Simulation summary

[DD-r2SCAN] m-HfO₂, La_Hf–Hᵢ, total magnetization (μB): 0 for q = 0, 1 for q = -1 (remark: one charge is never the lowest (negative U); the host also self-traps holes; such values missed their lab check): vertical emission energy if radiative (hole capture at charge -1) = 5.02 eV